Crystal, System, Functional, Remark, Result
gaseous ZrClBr, name: bromochlorozirconium, ωB97M-V//ωB97X-D3(BJ), a ground state's spin is unsure, Zr 5s component of the MO hosting the attached electron after geometry relaxation of the anion 62 %; Zr 4d component of the MO hosting the attached electron after geometry relaxation of the anion 36 %; excess-electron orbital RMS radius (optimised anion) 2.2 angstrom
gaseous ZrOBr, name: bromooxozirconium, ωB97M-V//ωB97X-D3(BJ), spin-contaminated, Zr 5s component of the MO hosting the attached electron after geometry relaxation of the anion 54 %; Zr 4d component of the MO hosting the attached electron after geometry relaxation of the anion 39 %; fraction of the excess-electron orbital not spanned by the occupied free-atom shells at the anion equilibrium geometry 6 %; excess-electron orbital RMS radius (optimised anion) 2.0 angstrom